{"formula": "ZrPtS₄", "sg": "C2/m, #12", "case": "-0.8% uniaxial strain parallel to [001]", "xc": "rVV10", "volume [Å³/atom]": 21.3}
{"formula": "WMo₃S₃Se₅", "sg": "Pm, #6", "xc": "PBE+D3(BJ)", "volume [Å³/atom]": 18.9}